At the PBEsol level, the (10-10) surface plane of CdS (cadmium sulphide) in P63/mmc (9.9 Å film) shows an electron affinity of 5.0 eV. In the lab, CdS (wurtzite, P63mc) shows an electron affinity of 4.73 eV.
According to HSE06, a Ga atom occupying a Si lattice site (next to 3 N and 1 O) in BaSi6N8O in Cm (1 in 12) has a calculated widest gap near the Fermi level of 4.739 eV, a calculated gap between filled and empty levels of 0.150 eV, a net spin moment of the cell of 0.999 μB and a largest spin moment on one atom of 0.194 μB.